With PBE+D3, we obtain for a neutral C vacancy (site 2 of 5) in PbSi4C5 (R3m) (30-atom cell, from the pure elements) (remark: doubtful: it includes the strain energy of another functional's geometry) a formation energy of 2.71 eV.